Calculated properties

## C2I4 [P21/c], at 2 GPa
B1WC results
calculated Eg (direct): 3.459 eV

## trigonal Ca2CdO3 [P-3m1, trigonal], fixed Ca2MgO3 cell
PBEsol+D3(BJ) results
calculated Eg (direct): 3.332 eV

## Al6Te2Se3S [P3m1], -1% biaxial strain in the (0001) plane
DFT (LDA) results
calculated Eg (direct): 1.421 eV

## CdMgSeTe [R3m]
PBEsol+D3(BJ) results
calculated Eg (direct): 1.025 eV

## monoclinic InAl3STe5 [Cm, monoclinic], P = 1.5 GPa
DD-r2SCANH results
calculated Eg (direct): 1.394 eV

## monoclinic SnS2O8 [C2/m, monoclinic], P = 2 GPa
DD-RSH-CAM results
calculated Eg (direct): 7.251 eV

## C6H8Cl2N2Pd [P2/c], +1% biaxial strain in the (010) plane
B3LYP results
calculated Eg (direct): 3.400 eV

## hexagonal ordered BCl1.5I1.5 [P-6, hexagonal]
rev-vdW-DF2 results
calculated Eg (direct): 2.813 eV

## orthorhombic Pb2MgZnS4 [Pmm2, orthorhombic], fixed Pb2MgSnS4 cell
DFT-r2SCAN results
calculated Eg (direct): 1.252 eV

## orthorhombic HCl [Pnma, orthorhombic], P = 3 GPa
HSEsol results
calculated Eg (direct): 7.295 eV
mh* (harmonic average over directions): 1.158 m_0

## monoclinic La7YO12 [Pm, monoclinic], P = 12 GPa
WC results
calculated Eg (direct): 2.493 eV

## UCd2O5 [C2/c], +3% biaxial strain in the (001) plane, other dimensions held
DFT-HSE06 results
calculated Eg (direct): 3.891 eV
mh* (harmonic average over directions): 2.466 m_0